compound, case, method, remark, result
(0001) surface of β-Si₃N₄ bearing 6.0 NH₂ and 6.0 NH per square nanometer, "band of the bend of CH bonded to two C and Hf (mixed with the C-C stretch of CH bonded to two C and Hf; the 3rd highest in wavenumber of 5 such; 6 modes per cell) at the reacting site after the step N-H* + Hf(MeCp)2Me(OMe) → N-Hf(MeCp)2(OMe)* + CH4, in-plane cell area of 1.5 nm²", r2SCAN+rVV10, the product may have lower forms, share of the named motion in the band 61 %
the gas-phase dissociative electron attachment e⁻ + SiF3(Me-amd) → SiF3 + Me-amd⁻, "Me-amd: N,N'-dimethylacetamidinato", B2GP-PLYP-D3(BJ)//ωB97X-D3(BJ), not checked against measurements, thermochemical threshold energy at 0 K 3.00 eV
the gas-phase reaction AlH2(iPr) → AlH3 + propene, -, PBE0-D3(BJ), the same calculation in ωB97M-V missed its lab check; the saddle lies below the separated products, activation enthalpy at 298 K (one step) 104.7 kJ/mol; activation entropy at 298 K and 1 bar (one step) -15 J/(mol K)
an O vacancy with added F near the interface of amorphous SiO2 on amorphous InGaZnO4 (model 2), 0.5 Å into the amorphous SiO2 from interface 2, HISS, one site in one model; includes a wider rearrangement of the stack; not checked against measurements, "passivation reaction energy (negative if exothermic) exchanging atoms with F2 molecules (Fermi level at mid-gap of amorphous InGaZnO4) -4.35 eV; passivation reaction energy (negative if exothermic) from HF, releasing 1/2 H2 (Fermi level at mid-gap of amorphous InGaZnO4) -1.31 eV"